1. 4H-SiC(0001) with 1 ML of OH atop the surface Si atoms, band of the antisymmetric C-H stretch of CH3 bonded to Si (6 modes per cell) at the reacting site after the step O-H* + SiMe3(NMe2) → O-SiMe3* + HNMe2, supercell cross-section 1.0 nm²: r2SCAN+rVV10 (remark: not checked against measurements; an idealized termination; the product may have lower forms) infrared intensity (per cell, field normal to the surface) 16 km/mol
2. Pt adatom on free-standing monolayer 2H-MoSe₂: HSE06 hybrid DFT most stable charge with Fermi level in mid gap 0.00 e, only stable charge 0.00 e
3. excess Cu atom in non-crystalline La₂Si₂O₇, charge: 0, configurational average over supercells: r2SCAN+rVV10 on r2SCAN geometries (remark: not checked against measurements; a learned potential made the glass; charge or spin leaves the guest in some cells) barrier to migrate 10 Å from its lowest site 1.72 eV
4. amorphous Al2O3 with 7.2 OH per nm², reaction Mo(CO)6 → Mo(CO)5* + CO at a full inhibitor layer of trichloro(propyl)silane (bound by Si(nPr)Cl3 + H* → SiC3H7Cl2* + HCl; 2.7 per nm²), 1.11 nm² cell, gas at 10 Pa: transition-state theory on rev-vdW-DF2//r2SCAN+rVV10 (remark: not checked against measurements; a higher saddle may lie on the way; one patch of a glass that a learned potential made; the slab has a lower form; with estimated vibrations) Arrhenius activation energy of the reaction from the adsorbed state (250 °C) 3.57 eV, log10 of the rate constant of the reaction from the adsorbed state in s⁻¹ (250 °C) -22.1, log10 of the reverse rate constant in s⁻¹ (250 °C) 9.6, log10 of the reaction probability per collision (250 °C) -33.8
5. the reaction SiCl2* → SiCl* + Cl* on Rh(111) precovered with 7.9 CO per nm², 1.01 nm² cell: harmonic transition-state theory on rev-vdW-DF2 (remark: this method missed its lab check on clean surfaces' barriers) log10 of the forward rate constant in s⁻¹ (200 °C) 8.3, log10 of the forward rate constant in s⁻¹ (300 °C) 9.1, log10 of the forward rate constant in s⁻¹ (400 °C) 9.7, log10 of the backward rate constant in s⁻¹ (300 °C, per site at unit coverages) 9.0
6. pristine (110) facet of W, ordered monolayer of the carboxylic acid C3H6O2 (R-COOH → RCOO* + ½ H2, R = ethyl), grafting density 4.04 molecules/nm², 2 per simulation cell: BEEF-vdW on rev-vdW-DF2 geometries (remark: this kind of calculation missed its lab check; such changes were mostly too negative) change in work function on coating -1.81 eV
7. wurtzite GaN with 6.25% Zn and 2.08% Mo on the cation sublattice, zero external stress, single Ga₄₄Zn₃MoN₄₈ SQS cell, lowest-lying free (unconstrained) switching path found, 48-f.u. cell: r2SCAN+rVV10 volume per cation site (at the transition state) 23.37 Å³, c/a ratio (at the transition state) 1.645, calculated band gap (at the transition state) 1.27 eV
8. the gas-phase ligand exchange WF6 + Al(N(CH3)2)3 → W(N(CH3)2)F5 + Al(N(CH3)2)2F: ωB97X-D3(BJ) transition-state entropy at 298 K and 1 bar (relative to the separated reactants, singlet path, step 2 of 2) -204.4 J/(mol K), zero-point contribution to the transition-state enthalpy (relative to the separated reactants, singlet path, step 2 of 2) 11.9 kJ/mol
9. reaction Ru(cymene)(chd)* → Ru(cyclo[CH2CHCHCHCHCH])(cymene)* + H* on Ru(0001) precovered with 5.0 H per nm², 1.59 nm² cell, chd: 1,3-cyclohexadiene, cymene: p-cymene: harmonic transition-state theory on r2SCAN+rVV10//rev-vdW-DF2 (remark: the same calculation in rev-vdW-DF2 missed its lab check on clean surfaces' barriers; the search may have missed a lower arrangement of the layer; may be too fast, as any rise to the separated fragments isn't counted) log10 of the forward rate constant in s⁻¹ (200 °C) 4.4, log10 of the forward rate constant in s⁻¹ (300 °C) 6.0, log10 of the forward rate constant in s⁻¹ (400 °C) 7.1
10. NiAl in Pm-3m, off-center O on Ni's site: RPBE + defect scattering theory (remark: not checked against measurements) residual resistivity in the dilute limit 11.8 μΩ cm per at.%
11. β-molybdenum disilicide, N incorporated on the Si sublattice (N(Si)): r2SCAN with HSE06 band edges (remark: an unsure finite-size correction; a charge may not be stable; a less sure level; this method missed its lab check) transition level above valence band (-1/-5) 0.25 eV, transition level below conduction band (-1/-5) 0.29 eV
12. low-density amorphous InGaZnO₄ (5.53 g/cm³), O atom (neighbours Ga at 1.87 Å (which has 4 O), Zn at 2.02 Å (4 O), In at 2.24 Å (6 O), In at 2.50 Å (5 O); 3.08 Å from the defect) at interstitial H (charge -1; as H on metal; nearest metals Zn at 1.8 Å, In at 1.9 Å, Ga at 2.6 Å, Zn at 2.7 Å and Ga at 3.4 Å): HSE06 ΔSCF on r2SCAN geometries (remark: not checked against measurements; a learned potential made the glass; usually not the lowest form at this charge; without the cell's charged background, about 0.2 eV higher per unit of positive charge) core-level O 1s binding-energy shift (relative to its element's mean in the defect-free film) 0.00 eV
13. amorphous InGaZnO_x (In/Ga/Zn molar ratio 4/2/3), Ga atom (bonded to 4 O; 2.82 Å from the defect) at interstitial H (charge -1; as a hydroxyl; nearest metals Zn at 2.4 Å, Zn at 2.4 Å, Ga at 2.5 Å, Zn at 2.6 Å and Ga at 2.8 Å): HSE06 on r2SCAN geometries (remark: such values missed their lab check; a learned potential made the glass; it may ionize in a larger cell; metals trap two of the electrons, and in HSE06 such forms are almost never as stable as charge +1) quadrupole coupling C_Q of ⁷¹Ga -18.5 MHz
14. O vacancy in a stack of monoclinic HfO₂(010) sandwiched between TiN(001) electrodes, in monoclinic HfO₂, 9.9 Å from the outermost electrode layer at interface 1, site with 3 Hf nearest neighbours, areal density 9.4×10¹³ cm⁻²: HSE06 hybrid DFT (remark: one site in one model; not checked against measurements) formation energy at the electrode's Fermi level (against O2 molecules) 6.54 eV, scavenging energy to move this site's O into the electrode (negative if favourable) (on an inner site of the electrode's N, which is pushed towards the interface or into it) 6.91 eV, scavenging energy to move this site's O into the electrode (negative if favourable) (in a vacancy of N that the electrode already has) 2.53 eV, energy to move this site's O to the nearer interface (negative if favourable) 0.68 eV
15. *CH₃CH₂CH₂ → *CH₃CHCH₂ + *H on Mo₃Si(110) (Si-terminated): harmonic transition-state theory on optB88-vdW//rev-vdW-DF2 (remark: the same calculation in rev-vdW-DF2 missed its lab check on barriers) log10 of the forward rate constant in s⁻¹ (200 °C) 1.6, log10 of the forward rate constant in s⁻¹ (300 °C) 3.6, log10 of the forward rate constant in s⁻¹ (400 °C) 5.0, log10 of the backward rate constant in s⁻¹ (300 °C, per site at unit coverages) 10.5
16. diamond-cubic germanium in Fd3̄m, interstitial Ge (Geᵢ), lowest-energy structure taken separately for each charge: r2SCAN meta-GGA isotropic principal value of the elastic dipole (positive if it expands the crystal) (charge +2, Fermi level at the valence band top) 11.4 eV